Simulation summary

crystal; symmetry; system; theory; a-axis phonon thermal conductivity κ_ph [W/mK]; lattice contribution to the b-axis thermal conductivity [W/mK]; κ_L along c [W/mK]
Al2GaN3; Cm; temp. 300 K; r²SCAN; 110; 160; 120
Ga2ZnGeN4; I-42m; temp. 600 K; r²SCAN; 36; 36; 38